DFT results

Compound, Case, Theory, Remark, Result
unsupported 6-cation-layer Hf₀.₅Zr₀.₅O₂ (111) slab cleaved from the monoclinic P21/c phase, "Hf and Zr in alternate planes, bare, doped with 1 Ti for Hf per 49 Å² cell, dopants in the second cation layer", PBEsol on r2SCAN+rVV10 geometries, not checked against measurements, ΔE_sol (host + rutile TiO₂ → doped host + monoclinic HfO₂) 0.121 eV per Ti; change in vacuum-level offset upon doping (face nearer the dopants minus far face) 0.12 eV
amorphous In-Ga-Zn oxide (In:Ga:Zn = 1:1:4), "O atom (neighbours Zn at 1.92 Å (which has 4 O), In at 2.10 Å (4 O), In at 2.14 Å (5 O), Zn at 2.27 Å (5 O)), defect-free, quenched sample 5, 1 eV broadening, energy scale calibrated to ZnO's measured peak", LAK with a full core hole on r2SCAN geometries, such values missed their lab check; a learned potential made the glass, "O K-edge absorption onset at a cross section of 0.25 Mb 531.76 eV; O K-edge XAS centroid (528–548 eV) 538.32 eV; O K-edge XAS peak position (1st of 4 peaks) 533.0 eV; E_peak (O K-edge XAS, 2nd of 4 peaks) 535.6 eV; O K-edge absorption peak energy (3rd of 4 peaks) 540.9 eV; X-ray absorption peak energy E_p (O K edge, 4th of 4 peaks) 545.6 eV"
the reaction HCOOH* → CHOH* + O* on Rh(111) precovered with 3.0 PF3 per nm², 1.01 nm² cell, rev-vdW-DF2, "this method missed its lab check on clean surfaces' barriers; the barrier may be too high, as the path starts above the reactants' lowest state; any barrier to entering the layer is left out", E_TS − E(gas-phase reactant) 0.22 eV
gaseous Os(cod)(C6H4F2) (C6H4F2 has SMILES Fc1ccc(F)cc1), "from the crystal with space group P212121, 4 formula units per primitive cell, hypothetical packing copied from the Ru analogue", rev-vdW-DF2, -, net dipole moment 1.21 D; average length of the Os–C bonds 2.211 angstrom
OH adsorbed on the clean ZrN(100) surface, "adsorbed as the whole molecule, 0.73 per square nanometre", rev-vdW-DF2, the same calculation in r2SCAN+rVV10 missed its lab check; the program warned about an electronic state, adsorption energy E_ads (negative = exothermic) -4.59 eV
AlH₂(CH₂CHCH₂) adsorbed on the Al-terminated Ni₂Al₃(101̄1) surface, -, RPBE//rev-vdW-DF2, the same calculation in rev-vdW-DF2 missed its lab check on binding energies, Gibbs adsorption energy within the harmonic approximation at 200 °C and 10 Pa -0.30 eV; Gibbs adsorption energy within the harmonic approximation at 300 °C and 10 Pa 0.01 eV; Gibbs adsorption energy within the harmonic approximation at 400 °C and 10 Pa 0.31 eV
clean Cu(100) surface, "surface Cu atom (bonded to 8 Cu, and to 2 C of the adsorbate; 0.1 Å above the adsorbate-free surface's top heavy atom) beside intact adsorbed acetylacetone (enol), adsorption density 0.99 nm⁻²", r2SCAN+rVV10, -, minimum bond distance r_min(Cu–Cu) 2.48 angstrom; largest bond length d(Cu–Cu) 2.68 angstrom; shortest Cu–C bond length to the adsorbate 2.23 angstrom; largest Cu(surface)–C(adsorbate) bond distance 2.37 angstrom
elementary step RuOF₄* → RuOF₃* + F* on CH₃-covered Ru(0001) with 5.9 preadsorbed CH₃ per nm², surface cell area 1.02 nm², rev-vdW-DF2, this method missed its lab check on clean surfaces' barriers; the saddle has no imaginary mode on a rigid slab, activation barrier relative to the adsorbed reactant 0.39 eV; difference in gas-referenced transition-state energy between the covered and clean surfaces (covered − clean) 0.42 eV